compound	space group	expt.	theory	remark	Vickers hardness (empirical estimate) [GPa]	longitudinal speed of sound in a polycrystal [km/s]	transverse speed of sound in a polycrystal [km/s]	elastic Debye temperature [K]
Sn5Si3	P-43m	-	LDA	-	5.712	4.640	2.720	297.4
cubic gallium antimonide	-	Knoop hardness = 450 kgf/mm² (25 g load, orientation-dependent), longitudinal speed of sound = 4.3 km/s, transverse speed of sound = 2.52 km/s, Debye temperature = 266 K	optB88-vdW	doubtful	4.112	3.898	2.287	241.5
Al₄AsP₃	P4̄3m, No. 215	-	PET-OMAD-S (machine-learned potential)	-	6.103	6.976	3.854	463.1
diamond cubic Si	Fd-3m	Vickers hardness = 11.7 GPa (175 g load), longitudinal speed of sound = 9 km/s (cubic), transverse speed of sound = 5.34 km/s, Debye temperature = 645 K (cubic, single crystal)	GFN1-xTB (tight binding)	-	7.108	8.318	4.711	556.7
diamond-cubic germanium	-	microindentation hardness = 7.644 GPa, longitudinal speed of sound = 5.32 km/s, transverse speed of sound = 3.1 km/s (293 K), Debye temperature = 374 K (diamond, 300 K)	LDA	-	7.554	5.042	3.037	355.6
zinc-blende aluminum antimonide	-	Knoop hardness = 4 GPa, longitudinal speed of sound = 4.85 km/s (298 K), transverse speed of sound = 2.84 km/s, Debye temperature = 292 K (referred to 0 K)	PET-MAD-S 1.6+D3(BJ) (machine-learned potential)	-	3.963	4.534	2.487	268.4
zinc-blende gallium arsenide	F4̄3m, No. 216	Knoop hardness = 750 kgf/mm² (cubic, 298 K), longitudinal speed of sound = 5150 m/s, or 5.15 km/s, transverse speed of sound = 3.35 km/s (300 K), Debye temperature = 344 K (cubic)	GFN1-xTB (tight binding)	-	4.467	4.375	2.436	279.6
zinc-blende indium nitride	-	InN (P63mc): Vickers hardness = 11.2 GPa, Debye temperature = 660 K (298 K)	PBE	-	7.603	5.266	2.776	363.9
zinc-blende SnGe	-	-	r2SCAN	-	5.549	4.343	2.581	277.6
In₄PN₃	P4̄3m, No. 215	-	PET-OMAD-S (machine-learned potential)	-	5.835	5.043	2.488	319.1
In4Sb3As	P-43m	-	PET-MAD-S 1.6 (machine-learned potential)	-	3.093	3.607	1.910	197.6
diamond (carbon)	-	Vickers hardness = 100 GPa (diamond, microhardness), longitudinal speed of sound = 18.299 km/s (diamond), transverse speed of sound = 12.304 km/s (cubic, 0 K), Debye temperature = 1840 K (diamond, measured at about half the Debye temperature)	SevenNet-l3i5 (machine-learned potential)	-	57.42	16.54	10.42	1912